Computed values

Crystal & Space group & Theory & ΔE$_f$ [eV/atom] & expt. \\
\hline
Ta$_3$Zn$_2$N & P4$_1$32 & DFT-r2SCAN & -0.62 & - \\
Ta$_2$V$_3$Si & P6$_3$/mmc & DFT-r2SCAN & -0.37 & - \\
La4CoIn & C2/m & r2SCAN+rVV10 & -0.26 & - \\
Zr$_3$C$_2$H & P$\bar{3}$m1 & DFT-r2SCAN & -0.84 & - \\
In2AlP3 & I-4m2 & r2SCANh & -0.51 & - \\
CuPO$_3$F & P2$_1$/c & r2SCAN+U & -2.03 & - \\
TmTa$_2$N$_4$ & Cmcm & DFT-r2SCAN & -1.61 & - \\
TmBi$_2$O$_4$Cl & P4/mmm & optB86b-vdW & -2.23 & - \\
MgHfIr$_2$ & Fm$\bar{3}$m & DFT-r2SCAN & -0.91 & - \\
SrGeO$_3$ & R$\bar{3}$ & DFT-r2SCAN & -2.35 & - \\
FeCoSi$_2$ & P2$_1$ & DFT-r2SCAN & -0.40 & - \\
Ba$_3$MgTa$_2$O$_9$ & P$\bar{3}$m1 & DFT-HSE06 & -3.12 & - \\
CuGe$_2$As$_3$ & Cc & DFT-r2SCAN & -0.06 & - \\
Tl$_2$CdGeTe$_4$ & I$\bar{4}$2m & HSEsol & -0.31 & - \\
TeSeO$_4$ & Ima2 & DFT-HSE06 & -0.81 & - \\
In$_5$As$_3$Se$_3$ & Cm & r2SCAN+rVV10 & -0.49 & - \\
Ba$_2$CuO$_3$ & Immm & r2SCAN+rVV10 & -2.25 & - \\
ZrTaN$_2$ & P4/mmm & DFT-r2SCAN & -1.44 & - \\
Sc$_4$Sb$_3$Te & Cmmm & r2SCAN+rVV10 & -1.21 & - \\
β-ZnP$_2$ & - & DFT-r2SCAN & -0.33 & ZnP2 (phase not stated): formation enthalpy -0.3513 eV/atom (298 K) \\
rutile-type ZrO$_2$ & - & DFT-HSE06 & -3.55 & ZrO2 (phase not stated): formation enthalpy -1100.6 kJ/mol (298 K) \\
ScRhH$_3$ & Cmcm & DFT-r2SCAN & -0.63 & - \\
GdScO$_3$ & P6$_3$cm & DFT-r2SCAN & -3.77 & - \\
Sc$_5$Cu$_2$In$_4$ & Pbam & DFT-r2SCAN & -0.49 & - \\